Calculated properties

r²SCAN + one-dimensional multiphonon theory with HSE06 coupling run on m-hafnium oxide, Ir_i defect, total magnetic moment 1 μB for q = +2 and 0 μB for q = +1 (remark: the host also self-traps holes; from an extrapolated curve; depends on where the coupling is taken; such values missed their lab check badly, and real capture can be far faster) finished: hole capture cross section by direct multiphonon emission at 300 K for the defect in charge state +1 = 9e-19 cm²
r²SCAN + one-dimensional multiphonon theory with HSE06 coupling run on 4H-SiC [P63mc], Ir on Si's site, on the hexagonal site of Si, net spin 0 μB at charge +1 and 1 μB at charge 0 (remark: from an extrapolated curve; other routes probably dominate; such values missed their lab check badly, and real capture can be far faster) finished: direct non-radiative multiphonon capture cross-section for electrons at 300 K, defect initially in charge state +1 = 1.4e-17 cm²
DD-r²SCAN + one-dimensional multiphonon theory with HSE06 coupling run on gallium nitride, Re_Ga defect, total magnetic moment 0 μB for q = +4 and 1 μB for q = +3 (remark: an unsure charge correction; other routes probably dominate; the repulsion is overstated; such values missed their lab check badly, and real capture can be far faster) finished: hole capture cross section by direct multiphonon emission at 300 K for the defect in charge state +3 = 3.5e-24 cm²
DD-r²SCAN + one-dimensional multiphonon theory with HSE06 coupling run on quartz (silica) [P3221], Li_i defect, total magnetic moment 0 μB for q = +1 and 1 μB for q = 0 (remark: one charge is never the lowest (negative U); from an extrapolated curve; other routes probably dominate; such values missed their lab check badly, and real capture can be far faster) finished: direct non-radiative multiphonon capture cross-section for electrons at 300 K, defect initially in charge state +1 = 7.4e-16 cm²
HISS + one-dimensional multiphonon theory with HSE06 coupling run on silicon, Pt_Si defect, total magnetic moment 0 μB for q = +2 and 1 μB for q = +1 (remark: such values missed their lab check badly, and real capture can be far faster) finished: hole capture cross section by direct multiphonon emission at 300 K for the defect in charge state +1 = 5.5e-16 cm²
HISS + one-dimensional multiphonon theory with HSE06 coupling run on β-Si3N4 [P63/m], vanadium (V, which isn't a vacancy) on Si's site, net spin 2 μB at charge -1 and 3 μB at charge -2 (remark: other routes probably dominate; such values missed their lab check badly, and real capture can be far faster) finished: direct non-radiative multiphonon capture cross-section for electrons at 300 K, defect initially in charge state -1 = 4.1e-21 cm²
r²SCAN + one-dimensional multiphonon theory with HSE06 coupling run on IGZO [P2/m], v_Zn defect, ordered cation arrangement, net magnetization 0 μB (q = 0), 1 μB (q = -1), local-minimum rather than ground-state structure for q = 0 (remark: one charge is never the lowest (negative U); may be a broken-symmetry spin state; near or past the s-wave limit, so it only shows fast capture; such values missed their lab check badly, and real capture can be far faster) finished: hole capture cross section by direct multiphonon emission at 300 K for the defect in charge state -1 = 3.3e-14 cm²